Calculated properties

crystal, space group, case, functional, remark, result
AuSbO₂, "R3̄m, no. 166", under biaxial strain of -1% in the (0001) plane, SCAN, doubtful: the gap is so narrow that the bands may be crossed or inverted, calculated band gap 0.02 eV
Au₇PtSc, "Imm2, no. 44", -, PBEsol, -, volume 16.9 Å³ per atom